First-principles data

NaHgZn4 (#187) was studied in DFT (r2SCAN), where its signed spin polarisation of the current (majority +, minority −) equals 0.0 %, its lowest Drude plasma frequency in any crystal direction equals 5.53 eV, its maximum plasma frequency over all directions equals 7.39 eV, its resistivity–mean free path product equals 14.1 10⁻¹⁶ Ω m², its ρλ along the best axis equals 11.1 10⁻¹⁶ Ω m² and its resistivity scaling figure of merit ρ_0 × λ (worst axis) equals 16.3 10⁻¹⁶ Ω m².
Within DFT (r2SCAN), HgWO4 (#13) is found to have a CBM effective mass of 1.07 m₀.